DFT results

According to HSE06, triclinic PbFe2O4 (lead iron oxide) [P1, No. 1] has a maximum local moment m_max of 3.72 μB, a saturation magnetization of 0.00 T and a FM stabilisation energy against the most favourable competing order of -296 meV per magnetic atom.

At the HSE06 level, In2Ge2O7 [Fd-3m] shows a computed minimum direct band gap of 3.12 eV. Measurements on In2Ge2O7 (C2/m) find a band gap of 4.43 eV.

According to r²SCAN+rVV10, triclinic BiInNbTe5 (bismuth indium niobium telluride) [P1, No. 1] (remark: the magnetic order is undecided) has a maximum local moment m_max of 0.66 μB, a saturation magnetization of 0.04 T, an absolute value of the spin polarization at EF of 52 % and a FM stabilisation energy against the most favourable competing order of 0.0 meV per magnetic atom.

According to r²SCAN+U, rhombohedral MnHf(BO3)2 [R-3, No. 148] has a bulk modulus K of 149 GPa.

According to r2SCAN, hexagonal La8Be7AlGe4Si4 [P63mc, No. 186] (remark: the magnetic order is undecided) has a maximum local moment m_max of 0.17 μB, a saturation magnetization of 0.09 T and an absolute value of the spin polarization at EF of 28 %.

At the r2SCAN level, cubic intermetallic YMn4Sn [F-43m, No. 216] shows a net magnetic moment μ of 0.00 Bohr magnetons per atom.

At the r2SCAN level, orthorhombic RbBaNbO4 (rubidium barium niobium oxide) [P212121, No. 19] shows a cell volume per atom of 19.2 Å³ per atom.

According to r2SCAN, monoclinic RhSF [C2/m, No. 12] has a shear elastic modulus of 22 GPa and a Young's modulus of 54 GPa.

According to r²SCAN+U, tetragonal Sr2CoPdO4 (strontium cobalt palladium oxide) [P4/mmm, No. 123] has a formation energy from the elements of -2.03 eV atom⁻¹.

At the r²SCAN+U level, the (010) surface plane of orthorhombic NiRuTaO6 (nickel ruthenium tantalum oxide) [Cmmm, No. 65] shows a surface energy σ of 0.96 J m-2.

According to r²SCAN+rVV10, monoclinic tin sesquioxide (Sn2O3) [P21/c, No. 14] has a cell volume per atom of 14.9 Å³ per atom.

According to r2SCAN, orthorhombic YMgO (yttrium magnesium oxide) [Cmce, No. 64] has a net magnetic moment μ of 0.00 Bohr magnetons per atom.

According to r²SCAN+rVV10, Fe2ScSbS5 [P-1] has a net magnetic moment μ of 0.01 Bohr magnetons per atom.

At the r2SCAN level, monoclinic CsNiO2 (cesium nickel oxide) [C2/c, No. 15] shows a net magnetic moment μ of 0.00 Bohr magnetons per atom.

According to r²SCAN+rVV10, GeIr2O7 [C2221] has a cell volume per atom of 10.5 Å³ per atom.

At the r2SCAN level, monoclinic MgAl3GeN5 [Pc, No. 7] shows a net magnetic moment μ of 0.00 Bohr magnetons per atom.